Computed values

formula & symmetry & theory & result \\
\hline
CrLi$_{3}$Mn$_{3}$O$_{8}$ & C2/m & r2SCAN+U & V$_{zz}$ at the Cr nucleus -2.26 ×10²¹ V/m²; Cr quadrupolar asymmetry parameter η$_{Q}$ 0.89; Cr quadrupolar coupling constant C$_{Q}$ (absolute value) 8.21 MHz; highest Cr NQR frequency 4.61 MHz \\
Ge$_{6}$La$_{2}$Zn$_{3}$ & Cmcm & r2SCAN & interband imaginary permittivity ε″ at 0.5 eV 21; interband imaginary permittivity ε″ at 0.75 eV 18; interband imaginary permittivity ε″ at 1 eV 21; interband imaginary permittivity ε″ at 1.25 eV 24; interband imaginary permittivity ε″ at 1.5 eV 28; interband imaginary permittivity ε″ at 2 eV 30 \\